Computed values

At the r²SCAN+rVV10 level, the trigonal NiTe₂(0001)/tetragonal ZnCN₂(110) interface shows a closest atomic contact across the interface of 2.85 Å and an interfacial dipole energy of -0.850 eV. At the r²SCAN+rVV10 level, the cubic TbMg(110)/orthorhombic Si₂N₂O(110) interface shows a closest atomic contact across the interface of 2.19 Å and an interfacial dipole energy of 0.0624 eV.